At the rSCAN level, orthorhombic TaScO₄ (Cmmm) shows a frequency of the lowest Γ-point optical mode (negative values denote imaginary frequencies) of 35.90 1/cm.